DFT results

Dy3 S8 Sm1 Tl4 in R-3m, rhombohedral by r2SCAN+rVV10 (remark: 4f levels left out) → bandgap calculated with spin–orbit coupling (SOC) 1.58 eV
Au3 Zn3 Zr2 in R3m, rhombohedral by r2SCAN → bandgap calculated with spin–orbit coupling (SOC) 0.00 eV
Cu1 Mo1 Pt2 in Pmmm, orthorhombic by r2SCAN → bandgap calculated with spin–orbit coupling (SOC) 0.00 eV
As4 Ni2 Pt2 Ti3 in Pm, monoclinic by HSE06 → bandgap calculated with spin–orbit coupling (SOC) 0.00 eV
Au7 Sn3 Y3 in P6_3/m, hexagonal by r2SCAN → bandgap calculated with spin–orbit coupling (SOC) 0.00 eV
Al2 Au1 Ba1 in R-3m, rhombohedral by r2SCAN → bandgap calculated with spin–orbit coupling (SOC) 0.00 eV
Cu8 In3 Sn1 in R3m, rhombohedral by r2SCAN → bandgap calculated with spin–orbit coupling (SOC) 0.00 eV
Ga12 Ir1 La2 in P4/nbm, tetragonal by r2SCAN → bandgap calculated with spin–orbit coupling (SOC) 0.00 eV
Bi4 Ca3 In2 in Pnnm, orthorhombic by HSE06 → bandgap calculated with spin–orbit coupling (SOC) 0.00 eV
As1 Sn3 Te2 in C2/c, monoclinic by HSE06 → bandgap calculated with spin–orbit coupling (SOC) 0.00 eV
Na4Pa3TaN8 in R-3m by r2SCAN → bandgap calculated with spin–orbit coupling (SOC) 1.39 eV
As1 Bi2 La4 Sb1 in P2/m, monoclinic by r2SCAN+rVV10 → bandgap calculated with spin–orbit coupling (SOC) 0.00 eV
In1 Pu3 Rb3 S8 in R-3m, rhombohedral by r2SCAN+rVV10 → bandgap calculated with spin–orbit coupling (SOC) 0.00 eV
P1 Te2 Zr6 in P-62m, hexagonal by r2SCAN → bandgap calculated with spin–orbit coupling (SOC) 0.00 eV
ZnAu2GeTe4 in I-42m by HSE06 → bandgap calculated with spin–orbit coupling (SOC) 0.00 eV
VMoPt2 in P4/mmm by r2SCAN → bandgap calculated with spin–orbit coupling (SOC) 0.00 eV